DFT results

At the DFT-r2SCAN level, an O atom (bonded to 1 In, 1 Ga and 1 Zn; 3.14 Å from the defect) at interstitial H (charge -1; as H on metal; nearest metals Ga at 1.6 Å, Zn at 2.2 Å, Zn at 2.6 Å, Ga at 3.1 Å and Ga at 3.2 Å) in amorphous 1:2:1 indium-gallium-zinc oxide (remark: not checked against measurements; a learned potential made the glass; usually not the lowest form at this charge; includes a lasting rearrangement of the glass; without the cell's charged background, about 0.2 eV higher per unit of positive charge; with the core hole its sign may differ) shows an O 1s binding energy shift in the initial-state approximation, relative to the O mean in the pristine film of -1.07 eV and an O 1s binding energy shift in the initial-state approximation, relative to the same atom without the defect of -0.38 eV.
At the ωB97M-V/SMD//B3LYP-D4 level, the Si-Si bond-breaking attack of HF2⁻(aq) on the SiF3-SiH(SiH3)2 cluster model of silicon (3 extra explicit H2O, [etchant] = 1 M, associative pathway) (remark: this method missed its lab check) shows an electronic energy of the reactant complex relative to the isolated reactants of -36.5 kJ mol⁻¹, an electronic energy ΔE of transition state 1 (hydrogen transfer and Si–F bond formation) referenced to the free reactants of -36.1 kJ mol⁻¹, a first-intermediate (adduct) electronic energy relative to the free reactants of -85.7 kJ mol⁻¹, an electronic energy of the second transition state relative to the separated reactants, Si-F forms and H transfer of -67.3 kJ mol⁻¹, an electronic energy of the second intermediate (adduct) relative to the isolated reactants of -95.2 kJ mol⁻¹ and an electronic energy of the third transition state relative to the separated reactants (Si-Si breaks and 2 H transfers) of -50.1 kJ/mol.
At the r2SCAN+rVV10 level, the etch step *RuO2Cl + *Cl → RuO2Cl2(g) (the Ru is an adatom, and takes Cl from the terrace) on Ru(10-10) with 6.5 Cl per nm² on its terrace (0.92 nm² cell) (remark: not checked against measurements; a higher saddle may lie on the way; r2SCAN+rVV10's magnetism here may be an artefact; the saddle may be that of another motion) shows an E_act of 0.78 eV and an overall energy barrier, desorption included (largest energy rise from any state to any later state) of 6.17 eV.
According to DFT-r2SCAN, an O atom (bonded to 4 In; 2.65 Å from the defect) at interstitial H (charge -1; as H on metal; nearest metals In at 1.7 Å, Zn at 1.8 Å, In at 2.1 Å, In at 3.3 Å and In at 3.4 Å) in indium zinc oxide (amorphous, 2 In per 1 Zn) (remark: not checked against measurements; a learned potential made the glass; usually not the lowest form at this charge; without the cell's charged background, about 0.2 eV higher per unit of positive charge; with the core hole its sign may differ) has an O 1s binding energy shift in the initial-state approximation, relative to the O mean in the pristine film of -0.23 eV and an O 1s binding energy shift in the initial-state approximation, relative to the same atom without the defect of -0.07 eV.